[r2SCAN+rVV10] yttrium tin telluride YSnTe₃ (space group C2/m): mean Bader basin volume (Y) = 16.7 Å³, mean Bader basin volume (Sn) = 27.7 Å³, mean Bader basin volume (Te) = 40.5 Å³
[r2SCAN] Nb-Mn-Ru compound NbMnRu₂ (space group Fm3̄m): colour CIELAB (L*) = 81, colour CIELAB (a*) = -1, colour CIELAB (b*) = -3, colour CIELAB (C*) = 3
[r2SCAN+U] Cu₃GeBr₂F₆ (space group C2/m): volume = 15 Å³ per atom
[r2SCAN] Ba-Pd-Al compound Ba₃Pd₆Al₂ (space group Im3̄m): mean Bader charge (Ba) = 1.11 e, mean Bader charge (Pd) = -0.92 e, mean Bader charge (Al) = 1.14 e